At the SevenNet-0 (machine-learned potential) level, ordered Zn₀.₅Cd₀.₅TiO₃ [No. 146] shows a shear sound speed (polycrystalline) of 2.862 km/s and a Debye characteristic temperature from elastic data of 426.2 K.